CaCu2O3 (space group Pmmn), Ni substituting for Ca, 1 in 8 by DFT-PBEsol (remark: doubtful) → DOS spin polarization near E_F -4.26 %, total spin moment m_s of the cell 1.851 Bohr magnetons
GdCu2Ge2 (space group I4/mmm), (100) surface, 4.0 Å film by DFT (r2SCAN) → DOS spin polarization near E_F 5.07 %, max. atomic spin moment m_s 6.837 Bohr magnetons
EuIn4, (110) film, about 9 Å thick, with Mg for the outermost In by HISS → DOS spin polarization near E_F 4.25 %, max. atomic spin moment m_s 7.035 Bohr magnetons
Ba3Fe2InO9 (space group P-3m1, #164), substitutional copper impurity at the iron site, 1 in 4 by DFT (r2SCAN) (remark: doubtful) → DOS spin polarization near E_F -20.54 %, total spin moment m_s of the cell 11.62 Bohr magnetons
ScW2Fe9 (space group R-3m, #166) by DFT-PBEsol → DOS spin polarization near E_F -2.33 %, max. atomic spin moment m_s 1.645 Bohr magnetons
Mg2RuPt9 (space group P4/mmm, #123), substitutional iron impurity at the ruthenium site, 1 in 4 by DFT (r2SCAN) → DOS spin polarization near E_F 5.54 %, max. atomic spin moment m_s 3.581 Bohr magnetons
VNbO4 (space group I-4m2, #119), substitutional phosphorus impurity at the oxygen site (next to 1 Nb and 2 V), 1 in 20 by r2SCAN+D3(BJ)-ATM → DOS spin polarization near E_F 70.80 %, total spin moment m_s of the cell 6.644 Bohr magnetons, max. atomic spin moment m_s 1.623 Bohr magnetons
TiIrCoAl (space group F-43m, #216), substitutional iron impurity at the iridium site, 1 in 8 by DFT (r2SCAN) (remark: doubtful: the average over energy may be far from the value at the Fermi level itself, and can even change the other way) → DOS spin polarization near E_F 86.11 %
(010) Fe5Ni surface (space group C2/m, #12), 7.3 Å film by DFT-PBEsol (remark: not the ground state) → DOS spin polarization near E_F -14.60 %, max. atomic spin moment m_s 2.877 Bohr magnetons
Co2ZnGe (space group P4/mmm, #123), substitutional copper impurity at the cobalt site, 1 in 16 by DFT-PBEsol → DOS spin polarization near E_F 1.02 %, total spin moment m_s of the cell 0.199 Bohr magnetons, max. atomic spin moment m_s 0.306 Bohr magnetons
V5Si3 (space group P63/mcm), Ti substituting for V (15-fold site), 1 in 20 by DFT (r2SCAN) (remark: doubtful: the cells may be in different spin or electronic states, so their differences needn't come from the stated change) → DOS spin polarization near E_F -1.26 %, max. atomic spin moment m_s 0.978 Bohr magnetons
PtCo3Rh2Al6 (space group Amm2) by HISS (remark: doubtful) → DOS spin polarization near E_F 17.42 %